Computed values

With DFT-PBE, we obtain for ZrVRe (Imma) a density of states within about 0.4 eV of the Fermi level of 0.670 states/eV per atom. Calculations on TiNbMo2 (C2/m) with DFT (LDA) yield a density of states within about 0.4 eV of the Fermi level of 1.038 states/eV per atom.